DFT results

compound; symmetry; system; theory; result
trigonal BiSnAu2; P-3m1, no. 164; -; BEEF-vdW; "density of electronic states g(E) within roughly 0.4 eV on either side of the Fermi level 0.442 states/eV per atom; E − E(P3m1 ordering) 0.660 meV per atom"
tetragonal SnAuCu; I4/mmm, no. 139; uniaxial strain ∥ [100]: +1.2%; MS1; density of electronic states g(E) within roughly 0.2 eV on either side of the Fermi level 0.289 states/eV per atom
tetragonal Bi2Ca5OSe; P4/mmm, no. 123; -; SG4; volume 26 Å^3/atom
tetragonal AuRhNb; I4mm, no. 107; -; vdW-DF-cx; "density of electronic states g(E) within roughly 0.2 eV on either side of the Fermi level 0.645 states/eV per atom; average electron speed at the Fermi level 3.492 10⁵ m/s"
monoclinic Sn2Be2P3Sb; C2, no. 5; -; r2SCAN+SOC; computed Eg^dir 0.778 eV
cubic In3Na; Pm-3m, no. 221; -; PET-MAD-S 1.6 (machine-learned potential); volume 25 Å^3/atom
tetragonal ordered Sn0.75Ge0.25; I-42d, no. 122; at the lattice parameters of InSn3; r2SCAN+rVV10; density of electronic states g(E) within roughly 0.2 eV on either side of the Fermi level 0.497 states/eV per atom
monoclinic Al2InN2Sb; Cm, no. 8; -; PBEsol; volume 18 Å^3/atom
monoclinic Tl3AlNi6Y2; C2/m, no. 12; +3% (100) biaxial strain; r²SCAN; "density of electronic states g(E) within roughly 0.4 eV on either side of the Fermi level 0.817 states/eV per atom; energy relative to the unstrained structure 9.482 meV per atom; avg. in-plane stress (+ = tension) 2.784 GPa"
monoclinic Pb5Y4Ge; C2/m, no. 12; -; BEEF-vdW; density of electronic states g(E) within roughly 0.2 eV on either side of the Fermi level 0.525 states/eV per atom
triclinic AlSbSSe3; P1, no. 1; -; HSE06; "mass per unit volume 3.840 g/cm^3; nearest-neighbor distance averaged over all atoms 2.346 Å; unit-cell parameter a 6.044 Å; lattice parameter b 6.149 Å; lattice constant c 6.443 Å; average distance from the Sb site to its 4 nearest neighbors 2.461 Å"
monoclinic La2SiO5; C2/c, no. 15; -3% (001) biaxial strain; HSE06; computed Eg^dir 5.627 eV